Simulation summary

We ran DFT-r2SCAN on In$_2$Cu$_2$AgNi (space group P3m1) and found that its second-order elastic constant C$_{33}$ is 210.0 GPa, its second-order elastic constant C$_{44}$ is 33.56 GPa, its Poisson's ratio (Hill) is 0.350, its aggregate compressional wave velocity V$_P$ is 4.230 km s⁻¹, its speed of sound (shear waves, polycrystal) is 2.030 km s⁻¹ and its θ$_D$ from elastic constants is 273.6 K.
When PtRuSr$_8$O$_{12}$ (space group R-3) is calculated with DFT-r2SCAN (remark: doubtful), the electron band mass is 3.75 mₑ.
When NiCo$_2$Ge (space group P4/mmm) is calculated with DFT-HSE06, the calculated E$_g$ is 0.00 eV.
When HfO (space group P-62m) (-3% uniaxial strain along [11-20]) is calculated with HSE12s+SOC, the calculated E$_g$ is 0.49 eV.
When TiPt$_2$TeSe$_5$ (space group Cm) (using the Pt$_2$PdTeSe$_5$ cell parameters) is calculated with DFT-PBEsol, the average nearest-neighbour interatomic distance is 2.515 angstrom and the ⟨d$_{NN}$⟩ (Ti site, 6-fold coordination) is 2.588 angstrom.
When Co$_3$Fe (space group P-6m2) is calculated with rVV10, the density of electronic states g(E) within roughly 0.2 eV on either side of the Fermi level is 1.136 states/eV per atom, the Fermi-surface average of v$_F$ is 2.483 10⁵ m/s, the spin polarization P close to the Fermi level is -49.63 % and the largest local spin magnetic moment μ$_{spin}$ is 2.311 Bohr magnetons.
We ran DFT-HSE06 on Al$_2$NiRu$_4$W (space group R-3m) (-2.4% (10-10) biaxial strain) and found that its density of electronic states g(E) within roughly 0.2 eV on either side of the Fermi level is 0.432 states/eV per atom, its E$_{strained}$ − E$_{unstrained}$ is 25.75 meV atom⁻¹ and its ⟨σ$_∥$⟩ (tension positive) is -13.36 GPa.
We ran optB88-vdW on SnHfSe$_4$ (space group P-3m1) and found that its volume per atom is 26.7 Å3/atom.